Calculated properties

When InAl7As7Sb in Cm is calculated with r2SCAN, the theoretical smallest direct gap is 1.517 eV.
We ran rev-vdW-DF2 on PdO2F2 in P-1 (+2.4% biaxial strain in the (100) plane) and found that its theoretical electronic band gap is 0.88 eV.
We ran r2SCAN on TiRuFeGe in F-43m and found that its cell volume per atom is 12.9 Å³/atom.
We ran PET-OMat-S (machine-learned potential) on Ta2Ni5Pd5 in Pmmm (-3% uniaxial strain along [010]) and found that its energy difference ΔE with respect to the unstrained lattice is 6.022 meV atom⁻¹ and its uniaxial normal stress (compression negative) is -4.535 GPa.
We ran SevenNet-l3i5 (machine-learned potential) on enargite-type Cu3PSe4 and found that its formation energy is -0.15 eV/atom.
We ran PBEsol on AgGaSnSe4 in Imma (remark: without LO-TO splitting) and found that its ω_max(Γ) is 230 cm^-1.
When KBiSe2 in P4/mbm (on the lattice of KAuSe2) is calculated with AM05, the density of states within about 0.2 eV of the Fermi energy is 0.639 states/eV per atom.
We ran LDA on ordered GaSe0.5S0.5 in P-3m1 and found that its theoretical electronic band gap is 1.17 eV.